Crystal	Symmetry	Case	Theory	Remark	Result
a-In-Zn-O (cation ratio In:Zn = 5:1)	-	In atom (neighbours O at 2.06, 2.18 and 2.18 Å; H at 1.71 Å; nearest metal In at 3.39 Å; 1.71 Å from the defect) at interstitial H (charge -1; as H on metal; nearest metals In at 1.7 Å, In at 2.5 Å, In at 3.1 Å, In at 3.3 Å and In at 3.4 Å)	LAK ΔSCF on r2SCAN geometries	not checked against measurements; a learned potential made the glass; usually not the lowest form at this charge; includes a lasting rearrangement of the glass; without the cell's charged background, about 0.2 eV higher per unit of positive charge	core-electron binding energy shift ΔCEBE of In 3d from the In mean in the defect-free film -0.06 eV
a-In-Zn-O (cation ratio In:Zn = 2:1)	-	In atom (with a share of the trapped electrons; neighbours O at 2.09, 2.20, 2.20 and 2.46 Å; nearest metal In at 3.13 Å; 1.71 Å from the defect) at an O vacancy (charge 0; the missing O was bonded to 3 In and 1 Zn; nearest metals In at 1.7 Å, In at 2.2 Å, Zn at 2.3 Å, In at 2.7 Å and Zn at 3.4 Å)	LAK ΔSCF on r2SCAN geometries	not checked against measurements; a learned potential made the glass; it may ionize in a larger cell	core-electron binding energy shift ΔCEBE of In 3d from the In mean in the defect-free film -0.71 eV
amorphous HfO₂ film on amorphous In₂O₃	-	In atom (bonded to 5 O at 2.07 to 2.43 Å; 2.5 Å from the defect's centre; 3.1 Å into the amorphous In2O3 from the interface) at an O vacancy (charge +2; 1.3 Å into the amorphous In2O3 from the interface) in a stack	r2SCAN ΔSCF on HSE06 geometries	atoms' shifts narrowly missed their lab check; one small model of the interface; includes a wider rearrangement of the stack	indium 3d binding energy minus its average over the interior of the amorphous In₂O₃ lacking the defect 0.55 eV
In₂O₃ in the amorphous phase	-	metal with a share of the trapped electrons at interstitial H (charge -1; with two electrons trapped on metals)	HSE06 ΔSCF on r2SCAN geometries	not checked against measurements; a learned potential made the glass; without the cell's charged background, about 0.2 eV higher per unit of positive charge; most sites may ionize in a larger cell; some sites aren't minima in HSE06; most sites include a lasting rearrangement of the glass; most sites are probably less stable than at charge +1	mean shift in In 3d core-electron binding energy (ΔCEBE) across 63 sites where the atom is indium, measured from that element's average in the defect-free film -0.34 eV; lower end of the range of In 3d binding-energy shifts ΔE_b at 63 In sites (zero at the In mean of the film without defects) -0.93 eV; highest indium 3d binding-energy shift among the 63 sites occupied by indium, with that element's mean in the defect-free film taken as zero 0.18 eV; average In 3d binding energy shift of the 10 In atoms coordinated by 3 O, with respect to the In average in the defect-free film -0.21 eV; average In 3d binding energy shift of the 41 In atoms coordinated by 4 O, with respect to the In average in the defect-free film -0.35 eV; average In 3d binding energy shift of the 12 In atoms coordinated by 5 O, with respect to the In average in the defect-free film -0.41 eV
amorphous In-Ga oxide (In:Ga = 1:2)	-	In atom (with a share of the trapped electrons; neighbours O at 2.08, 2.23, 2.41 and 2.51 Å; nearest metal Ga at 2.69 Å; 1.58 Å from the defect) at an O vacancy holding one H (charge -1; as H on metal; the missing O was bonded to 1 In and 2 Ga; nearest metals Ga at 1.5 Å, In at 1.6 Å, Ga at 2.3 Å, Ga at 3.3 Å and In at 3.4 Å)	r2SCAN ΔSCF	not checked against measurements; a learned potential made the glass; metals trap two of the electrons, and in HSE06 such forms are almost never as stable as charge +1; without the cell's charged background, about 0.2 eV higher per unit of positive charge	core-electron binding energy shift ΔCEBE of In 3d from the In mean in the defect-free film -0.31 eV
amorphous In-Ga-Zn oxide (In:Ga:Zn = 3:1:2)	-	In atom (neighbours O at 2.06, 2.06, 2.11, 2.22 and 2.25 Å; nearest metal Zn at 3.11 Å; 2.53 Å from the defect) at interstitial H (charge +1; as a hydroxyl; nearest metals Zn at 2.5 Å, In at 2.5 Å, In at 2.8 Å, In at 2.9 Å and Ga at 2.9 Å)	LAK ΔSCF on r2SCAN geometries	not checked against measurements; a learned potential made the glass; without the cell's charged background, about 0.2 eV higher per unit of positive charge	core-electron binding energy shift ΔCEBE of In 3d from the In mean in the defect-free film 0.61 eV
amorphous In-Ga oxide (In:Ga = 3:1)	-	In atom (neighbours O at 2.08, 2.13, 2.17, 2.19, 2.42 and 2.44 Å; nearest metal In at 3.27 Å; 2.18 Å from the defect) at an O vacancy (charge +2; the missing O was bonded to 4 In; nearest metals In at 2.1 Å, In at 2.2 Å, In at 2.4 Å, In at 2.6 Å and In at 3.5 Å)	HSE06 ΔSCF on r2SCAN geometries	not checked against measurements; a learned potential made the glass; the structure isn't a minimum in HSE06; without the cell's charged background, about 0.2 eV higher per unit of positive charge	core-electron binding energy shift ΔCEBE of In 3d from the In mean in the defect-free film 0.36 eV
amorphous indium gallium zinc oxide with an atomic ratio of In:Ga:Zn = 5:1:3	-	In atom (with a share of the trapped electrons; neighbours O at 2.13, 2.18 and 2.29 Å; nearest metal Zn at 2.63 Å; 2.85 Å from the defect) at interstitial H (charge -1; as a hydroxyl; nearest metals Ga at 2.3 Å, Zn at 2.4 Å, In at 2.7 Å, Zn at 2.8 Å and In at 2.9 Å)	LAK ΔSCF on r2SCAN geometries	not checked against measurements; a learned potential made the glass; it may ionize in a larger cell; metals trap two of the electrons, and in HSE06 such forms are almost never as stable as charge +1; includes a lasting rearrangement of the glass; without the cell's charged background, about 0.2 eV higher per unit of positive charge	core-electron binding energy shift ΔCEBE of In 3d from the In mean in the defect-free film -0.77 eV
a-In-Ga-O (cation ratio In:Ga = 2:1)	-	In atom (with a share of the trapped electrons; neighbours O at 2.07, 2.19, 2.39, 2.43 and 2.49 Å; nearest metal Ga at 2.71 Å; 2.65 Å from the defect) at interstitial H (charge -1; as a hydroxyl; nearest metals Ga at 2.3 Å, Ga at 2.4 Å, In at 2.6 Å, In at 2.8 Å and Ga at 3.0 Å)	r2SCAN ΔSCF	not checked against measurements; a learned potential made the glass; it may ionize in a larger cell; metals trap two of the electrons, and in HSE06 such forms are almost never as stable as charge +1; includes a lasting rearrangement of the glass; without the cell's charged background, about 0.2 eV higher per unit of positive charge	core-electron binding energy shift ΔCEBE of In 3d from the In mean in the defect-free film -0.59 eV
amorphous indium gallium zinc oxide with an atomic ratio of In:Ga:Zn = 2:3:1	-	In atom (neighbours O at 2.08, 2.11, 2.13, 2.13, 2.38 and 2.41 Å; nearest metal Ga at 3.05 Å), defect-free, quenched sample 5	LAK ΔSCF on r2SCAN geometries	not checked against measurements; a learned potential made the glass	core-electron binding energy shift ΔCEBE of In 3d from the In mean in the defect-free film 0.03 eV
amorphous indium gallium zinc oxide with an atomic ratio of In:Ga:Zn = 1:2:1	-	In atom (neighbours O at 2.13, 2.15, 2.22, 2.36 and 2.64 Å; H at 1.70 Å; nearest metal Zn at 2.87 Å; 1.7 Å from the defect) at interstitial H (charge -1; as H on metal; nearest metals In at 1.7 Å, Ga at 2.5 Å, Ga at 3.1 Å, Ga at 3.1 Å and In at 3.2 Å)	HSE06 ΔSCF on r2SCAN geometries	not checked against measurements; a learned potential made the glass; usually not the lowest form at this charge; without the cell's charged background, about 0.2 eV higher per unit of positive charge	core-electron binding energy shift ΔCEBE of In 3d from the In mean in the defect-free film -0.33 eV
amorphous indium gallium zinc oxide with an atomic ratio of In:Ga:Zn = 3:2:1	-	In atom (neighbours O at 2.05, 2.08, 2.09, 2.13 and 2.61 Å; nearest metal Ga at 3.18 Å; 2.47 Å from the defect) at an O vacancy (charge +2; the missing O was bonded to 2 In, 1 Ga and 1 Zn; nearest metals In at 2.5 Å, Zn at 2.5 Å, In at 2.6 Å, Ga at 3.1 Å and Ga at 3.1 Å)	r2SCAN ΔSCF	not checked against measurements; a learned potential made the glass; without the cell's charged background, about 0.2 eV higher per unit of positive charge	core-electron binding energy shift ΔCEBE of In 3d from the In mean in the defect-free film 0.28 eV
amorphous HfO₂ film on amorphous InGa₃Zn₂O₈	-	In atom (bonded to 3 O at 2.04 to 2.13 Å and 1 N at 2.31 Å; bonded to the added N; 5.9 Å into the amorphous InGa3Zn2O8 from the other interface) at an O vacancy with added N (charge +1; 6.7 Å into the amorphous InGa3Zn2O8 from the interface) in a stack	HSE06 ΔSCF	atoms' shifts narrowly missed their lab check; one small model of the interface; includes a wider rearrangement of the stack	ΔE_B(In 3d) relative to the same atom in the defect-free system 0.09 eV
zinc blende indium phosphide	F4̄3m, #216	nitrogen at the phosphorus position adjacent to sulfur at the phosphorus position, charge +1, atom: In with 1 N at 2.22 Å, 2 P at 2.56 Å and 1 S at 2.70 Å, 2.2 Å from the defect	r2SCAN ΔSCF	such values missed their lab check, which had only other elements; one k-point can split like atoms by about 0.3 eV	In 3d XPS chemical shift relative to the defect-free host 0.70 eV; initial-state component of the indium 3d XPS chemical shift, referenced to the defect-free host 0.57 eV; final-state relaxation contribution to the In 3d BE shift from the perfect-lattice value 0.13 eV
amorphous In-Zn oxide (In:Zn = 1:3)	-	In atom (neighbours O at 2.08, 2.09, 2.17, 2.26, 2.28 and 2.28 Å; nearest metal Zn at 3.01 Å; 2.67 Å from the defect) at interstitial H (charge +1; as a hydroxyl; nearest metals Zn at 2.4 Å, Zn at 2.5 Å, In at 2.6 Å, In at 2.7 Å and In at 2.7 Å)	r2SCAN ΔSCF	not checked against measurements; a learned potential made the glass; without the cell's charged background, about 0.2 eV higher per unit of positive charge	core-electron binding energy shift ΔCEBE of In 3d from the In mean in the defect-free film -0.23 eV
amorphous HfO₂ film on amorphous In₃GaZn₂O₈	-	In atom (bonded to 5 O at 2.00 to 2.28 Å; 3.6 Å from the defect's centre; 2.9 Å into the amorphous In3GaZn2O8 from the interface) at N on O's site with added H (charge +5; spin moment 1 μB; 1.8 Å into the amorphous In3GaZn2O8 from the interface) in a stack	PBEsol ΔSCF on HSE06 geometries	atoms' shifts narrowly missed their lab check; one small model of the interface; the mean of any spin-split line; includes a wider rearrangement of the stack; atoms move off their sites	indium 3d binding energy minus its average over the interior of the amorphous In₃GaZn₂O₈ lacking the defect 0.54 eV
a-In-Ga-O (cation ratio In:Ga = 1:5)	-	random atom, defect-free	HSE06 ΔSCF on r2SCAN geometries	not checked against measurements; a learned potential made the glass	In 3d XPS binding-energy shift from the element's mean in the defect-free film (16-site average) -0.01 eV; ΔBE(In 3d) relative to the In mean in the defect-free film (min of 16 sites) -0.52 eV; In 3d core-level binding energy shift relative to the In average in the defect-free film (maximum over 16 sites) 0.39 eV; 1σ scatter in ΔE_B(In 3d) over 16 sites 0.26 eV; average In 3d binding energy shift of the 5 In atoms coordinated by 5 O, with respect to the In average in the defect-free film 0.13 eV; average In 3d binding energy shift of the 11 In atoms coordinated by 6 O, with respect to the In average in the defect-free film -0.07 eV